Computed values

Task: estimate the RPBE result for diffusion of phosphorus atoms along the Σ9 coincidence-site-lattice symmetric tilt boundary (221)[11̄0] in fcc copper (remark: the same calculation in r2SCAN missed its lab check).
Answer: segregation energy from its most stable site in bulk Cu (negative if bound) -0.51 eV